Calculated properties

tetragonal Zr$_{5}$GeN$_{8}$ in I$\bar{4}$, no. 82
functional: HSE06
remark: doubtful: the cell and its end members may not have kept one structure
energy of mixing from Zr3N4 and Ge3N4 in the I-43d structure: 177.8 meV/atom